First-principles data

reaction Rh(C2H4)2(acac)* + O* → Rh(CH3C(O)CHC(CH2)O)(C2H4)2* + OH* on Rh(211), acac: acetylacetonate; harmonic transition-state theory on optB88-vdW//rev-vdW-DF2 (remark: the same calculation in rev-vdW-DF2 missed its lab check on barriers); log10 of the forward rate constant in s⁻¹ (200 °C, per site at unit coverages) 3.6; log10 of the forward rate constant in s⁻¹ (300 °C, per site at unit coverages) 5.1; log10 of the forward rate constant in s⁻¹ (400 °C, per site at unit coverages) 6.2; log10 of the backward rate constant in s⁻¹ (300 °C, per site at unit coverages) -7.4
reaction Mo((CH3)3CN)2(N(CH3)2)2(NH)* → Mo((CH3)3CN)2(N(CH3)2)(NH)* + N(CH3)2* on Mo/N-terminated β-Mo2N(001); harmonic transition-state theory on r2SCAN+rVV10//rev-vdW-DF2 (remark: the same calculation in rev-vdW-DF2 missed its lab check on barriers); log10 of the forward rate constant in s⁻¹ (200 °C) 9.0; log10 of the forward rate constant in s⁻¹ (300 °C) 9.6; log10 of the forward rate constant in s⁻¹ (400 °C) 10.0
reaction Pt(CH3)2(cod)* → Pt(CH3)2* + cod* on Si-terminated PtSi(011) (axes b < a < c), cod: 1,5-cyclooctadiene; harmonic transition-state theory on r2SCAN+rVV10//rev-vdW-DF2 (remark: the same calculation in rev-vdW-DF2 missed its lab check on barriers; it probably has a faster way to split; DFT didn't follow the whole path; the saddle is mainly another motion than the bond's breaking); log10 of the forward rate constant in s⁻¹ (200 °C) 2.4; log10 of the forward rate constant in s⁻¹ (300 °C) 4.5; log10 of the forward rate constant in s⁻¹ (400 °C) 6.0; log10 of the reaction probability per collision from the gas (300 °C) 0.0
elementary step Me-amd_ads + NH3_ads → HMe-amd_ads + NH2_ads on the (10-15) facet of Ru, HMe-amd: N,N'-dimethylacetamidine, Me-amd: N,N'-dimethylacetamidinate; harmonic transition-state theory on RPBE//rev-vdW-DF2; log10 of the forward rate constant in s⁻¹ (200 °C, per site at unit coverages) 2.1; log10 of the forward rate constant in s⁻¹ (300 °C, per site at unit coverages) 3.7; log10 of the forward rate constant in s⁻¹ (400 °C, per site at unit coverages) 4.9; log10 of the backward rate constant in s⁻¹ (300 °C, per site at unit coverages) 7.0
loss of one H atom from adsorbed SiHCH3 to the surface, forming SiCH3* and H*, on Si-terminated TiSi2 (C54) (111); harmonic transition-state theory on optB88-vdW//rev-vdW-DF2 (remark: the same calculation in rev-vdW-DF2 missed its lab check on barriers); log10 of the forward rate constant in s⁻¹ (200 °C) 8.3; log10 of the forward rate constant in s⁻¹ (300 °C) 9.1; log10 of the forward rate constant in s⁻¹ (400 °C) 9.6; log10 of the backward rate constant in s⁻¹ (300 °C, per site at unit coverages) 9.4
BCl2* → BCl* + Cl* on Mo(110); harmonic transition-state theory on rev-vdW-DF2 (remark: this method missed its lab check on barriers); log10 of the forward rate constant in s⁻¹ (200 °C) 12.3; log10 of the forward rate constant in s⁻¹ (300 °C) 12.4; log10 of the forward rate constant in s⁻¹ (400 °C) 12.4; log10 of the backward rate constant in s⁻¹ (300 °C, per site at unit coverages) 2.0
splitting of adsorbed CH2NH into adsorbed CH2N and one hydrogen adatom on the silicon-terminated (210) face of TiSi (axis lengths b < c < a); harmonic transition-state theory on rev-vdW-DF2 (remark: this method missed its lab check on barriers); log10 of the forward rate constant in s⁻¹ (200 °C) 6.3; log10 of the forward rate constant in s⁻¹ (300 °C) 7.5; log10 of the forward rate constant in s⁻¹ (400 °C) 8.4; log10 of the backward rate constant in s⁻¹ (300 °C, per site at unit coverages) 3.4; log10 of the reaction probability per collision from the gas (300 °C) 0.0
the reaction CoH(tmeda)Cl* → Co(tmeda)Cl* + H* on Al/Co-terminated CoAl(110), tmeda: tetramethylethylenediamine; harmonic transition-state theory on rev-vdW-DF2 (remark: this method missed its lab check on barriers; the program warned about an electronic state); log10 of the forward rate constant in s⁻¹ (200 °C) 10.0; log10 of the forward rate constant in s⁻¹ (300 °C) 10.5; log10 of the forward rate constant in s⁻¹ (400 °C) 10.9
cyclo[CCHCH(O)CH2CH2CH]* → cyclo[CCCH2CH2CH(O)CH]* + H* on W(110); harmonic transition-state theory on r2SCAN+rVV10//rev-vdW-DF2 (remark: the same calculation in rev-vdW-DF2 missed its lab check on barriers); log10 of the forward rate constant in s⁻¹ (200 °C) 11.2; log10 of the forward rate constant in s⁻¹ (300 °C) 11.6; log10 of the forward rate constant in s⁻¹ (400 °C) 11.9; log10 of the backward rate constant in s⁻¹ (300 °C, per site at unit coverages) 1.4
AlH2F(ads) → AlH2(ads) + F(ads) on Al-terminated γ-TiAl(110); harmonic transition-state theory on RPBE//rev-vdW-DF2 (remark: a bond is so stretched that an adsorbate may be little more than its pieces); log10 of the forward rate constant in s⁻¹ (200 °C) 7.5; log10 of the forward rate constant in s⁻¹ (300 °C) 8.5; log10 of the forward rate constant in s⁻¹ (400 °C) 9.2
reaction cyclo[C(CH3)CH2CH2CHCH]* → MeCpH* + H* on Pt(111), MeCpH: 1-methylcyclopentadiene; harmonic transition-state theory on r2SCAN+rVV10//rev-vdW-DF2 (remark: the same calculation in rev-vdW-DF2 missed its lab check on barriers); log10 of the forward rate constant in s⁻¹ (200 °C) 7.3; log10 of the forward rate constant in s⁻¹ (300 °C) 8.3; log10 of the forward rate constant in s⁻¹ (400 °C) 9.0; log10 of the backward rate constant in s⁻¹ (300 °C, per site at unit coverages) 3.6
elementary step OSiO* + * → SiO* + O* on TaSi2(10-12) with Si termination; harmonic transition-state theory on rev-vdW-DF2 (remark: this method missed its lab check on barriers); log10 of the forward rate constant in s⁻¹ (200 °C) 7.5; log10 of the forward rate constant in s⁻¹ (300 °C) 8.4; log10 of the forward rate constant in s⁻¹ (400 °C) 9.1